formula  symmetry  case  theory  remark  result
SrYAu2Ge2  P-3m1  197Au Mössbauer spectrum  r2SCAN meta-GGA  -  nuclear quadrupole splitting of Au 3.34 mm/s; electric field gradient V_zz at Au 31.5 ×10²¹ V/m²; EFG asymmetry (Au) 0.00
La₂TcPt₃Si₄  P4̄m2  -  r2SCAN meta-GGA  -  EFG asymmetry (La) 0.22; electric field gradient V_zz at Tc 4.13 ×10²¹ V/m²
Mg₃Ir₃Ga₂B  P6̄2m  193Ir Mössbauer spectrum  r2SCAN meta-GGA  -  nuclear quadrupole splitting of Ir 2.24 mm/s; electric field gradient V_zz at Ir 14.3 ×10²¹ V/m²; EFG asymmetry (Ir) 0.29
BiOCl(001) [P4/nmm]/MgTe₂(110) [Pa3̄] interface  -  -  r2SCAN+rVV10 with HSE06 band edges  this method missed its lab check  conduction band step from the substrate to the film -1.48 eV
Mg₂TeSe  Cm  -  r2SCAN+rVV10  -  one-dimensional rms displacement of Mg atoms at 298 K 0.134 Å; one-dimensional rms displacement of Te atoms at 298 K 0.127 Å; one-dimensional rms displacement of Se atoms at 298 K 0.121 Å
BiSbTeSe2  R3m  -  PBE0  -  average volume per atom 31 Å^3/atom
Mg₈Ir₂Pd  Immm  193Ir Mössbauer spectrum  r2SCAN meta-GGA  -  nuclear quadrupole splitting of Ir -0.80 mm/s; electric field gradient V_zz at Ir -4.92 ×10²¹ V/m²; EFG asymmetry (Ir) 0.60
KSbPo₂  C2/c  -  r2SCAN+rVV10 shifted to the HSE06 gap  -  direct-transition absorption coefficient α(589 nm) 39 per μm
La2Ir2Si  C2/c  -  r2SCAN meta-GGA  -  electric field gradient V_zz at Ir 44.1 ×10²¹ V/m²; EFG asymmetry (Ir) 0.41
Ba₂Zn₂Sb₂O  P6₃/mmc  electrons  HSE06 with spin–orbit coupling  -  maximum PF/τ at 300 K 12 ×10¹⁰ W/(m K² s); maximum PF/τ at 600 K 31 ×10¹⁰ W/(m K² s); maximum PF/τ at 900 K 55 ×10¹⁰ W/(m K² s)
InF3  Pm-3m  holes  HSE06 with spin–orbit coupling  -  thermopower at 600 K for a doping level of 1e+21 cm⁻³ 178 μV K⁻¹
FeAl₂Si₂  C2/m  -  r2SCAN meta-GGA  -  G 83.9 GPa; E-modulus 209 GPa; Poisson ratio 0.25; theoretical density 3.96 g/cc; bulk modulus of elasticity 137 GPa; elastic anisotropy (universal index) 0.25
3R-CaSi2  R-3m  -  HSE06 with spin–orbit coupling  -  Seebeck coefficient at zero doping and T = 300 K -27 μV K⁻¹; Seebeck coefficient at zero doping and T = 600 K -46 μV K⁻¹; Seebeck coefficient at zero doping and T = 900 K -55 μV K⁻¹
ZrTaMn₄  R3m  -  r2SCAN with spin–orbit coupling  -  m_L(Zr) with spins along the c direction -0.027 Bohr magnetons; m_L(Ta) with spins along the c direction -0.018 Bohr magnetons; orbital moment μ_L of Zr for spins parallel to the a axis -0.037 Bohr magnetons; orbital moment μ_L of Ta for spins parallel to the a axis -0.022 Bohr magnetons
Ba₂AlNbO₆  Fm3̄m  point defect Nb_Al, under the most favorable growth conditions for the defect  r2SCAN with HSE06 band edges  further charges may be stable  defect formation energy ΔH_D,q (q = +2, E_F = E_V) -6.76 eV; defect formation energy ΔH_D,q (q = +1, E_F = E_V) -3.04 eV; defect formation energy ΔH_D,q (q = 0, E_F = E_V) 0.76 eV; defect formation energy ΔH_D,q (q = -1, E_F = E_V) 4.62 eV
monoclinic ZrO2  P21/c  Ca on Zr's site next to N on O's site  HSE06 hybrid DFT  the host may rearrange around Ca_Zr(0); the host may rearrange around N_O(+3)  pair binding energy for Ca_Zr⁰ + N_O³⁺ -> (Ca_Zr–N_O)³⁺ (energy released on pairing) 2.62 eV
Ba12Ag6Ga  Im-3  -  r2SCAN meta-GGA  -  DOS(E_F) 0.71 per eV per atom; unrenormalized Sommerfeld coefficient γ_0 31.9 mJ/(mol K²)
CrCoNiRh  Pmmm  -  r2SCAN with spin–orbit coupling  -  m_L(Rh) with spins along the c direction 0.047 Bohr magnetons
Cs₂UO₂Cl₄  C2/m  at T = 300 K  r2SCAN+rVV10  -  κ_ph ∥ a 0.56 W m-1 K-1; κ_lat (b axis) 0.60 W m-1 K-1; lattice part of the thermal conductivity along c 0.55 W m-1 K-1
BaPtAl₂  R3̄m  -  r2SCAN meta-GGA  -  fraction of daylight transmitted by a 10-nm-thick film 48 %
ML MoS₂ with an Al₀.₇Hf₀.₃O₁.₂N₀.₃ overlayer  -  -  r2SCAN meta-GGA  a learned potential made the glass; this method failed its lab check  insulator density 5.362 g/cc; ε_inf (insulator) 3.571
PaPuBr6  C2/m  -  r2SCAN+rVV10  -  Pa 6d PDOS at E_F (states/eV/Pa atom) 0.13; Pa 5f PDOS at E_F (states/eV/Pa atom) 1.51; Pu 6d PDOS at E_F (states/eV/Pu atom) 0.14; Pu 5f PDOS at E_F (states/eV/Pu atom) 1.95; Br 4p PDOS at E_F (states/eV/Br atom) 0.014
BaSrAu4  Immm  197Au Mössbauer spectrum  r2SCAN meta-GGA  -  nuclear quadrupole splitting of Au 2.84 mm/s; electric field gradient V_zz at Au 26.8 ×10²¹ V/m²; EFG asymmetry (Au) 0.07
YInS3  P21/m  holes  HSE06 with spin–orbit coupling  -  maximum PF/τ at 900 K 26 ×10¹⁰ W/(m K² s)
Cu2CdSnSe2S2  Fmm2  -  HSE06 with spin–orbit coupling  -  intrinsic Seebeck coefficient along the a axis at 600 K -572 μV K⁻¹; intrinsic Seebeck coefficient along the a axis at 900 K -355 μV K⁻¹; undoped b-axis Seebeck coefficient at 600 K -384 μV K⁻¹; undoped b-axis Seebeck coefficient at 900 K -240 μV K⁻¹; intrinsic Seebeck coefficient along the c axis at 600 K -519 μV K⁻¹; intrinsic Seebeck coefficient along the c axis at 900 K -338 μV K⁻¹
MnPd₇Te₂  I4/mmm  -  r2SCAN with spin–orbit coupling  -  m_L(Mn) with spins along the c direction 0.015 Bohr magnetons; orbital moment μ_L of Mn for spins parallel to the a axis 0.013 Bohr magnetons
RbAuPaSe₃  Cmcm  -  r2SCAN+rVV10  -  electric field gradient V_zz at Au -10.2 ×10²¹ V/m²; EFG asymmetry (Au) 0.21
X1-La₂SiO₅  -  point defect N_O, Wyck. 4e, frac. coords 0.29 0.07 0.37, defect's lowest-energy growth limit  r2SCAN with HSE06 band edges  -  formation energy with the Fermi level at midgap 1.15 eV
BaWO₄(001) [I4₁/a]/Cu₃TaS₄(100) [P4̄3m]  -  -  r2SCAN+rVV10  -  ideal work of separation 0.48 J m⁻²; interface dipole potential step ΔV -1.51 eV
Cr₃Rh₃Ir₂  Immm  -  r2SCAN meta-GGA  -  electric field gradient V_zz at Ir 11.4 ×10²¹ V/m²; EFG asymmetry (Ir) 0.04; absolute value of eQV_zz/h at the iridium nucleus 224 MHz; highest zero-field quadrupole resonance frequency of the Ir nuclei 112 MHz
Ca₃LaIn₄  R3̄m  -  r2SCAN meta-GGA  -  hyperbolic spectral bandwidth Δ(ħω) 0.00 eV
Y₂HfIr₄Ga₃  P4̄m2  -  r2SCAN meta-GGA  -  EFG asymmetry (Y) 0.12; electric field gradient V_zz at Hf 5.31 ×10²¹ V/m²; absolute value of eQV_zz/h at the hafnium nucleus 433 MHz; highest zero-field quadrupole resonance frequency of the Hf nuclei 92.7 MHz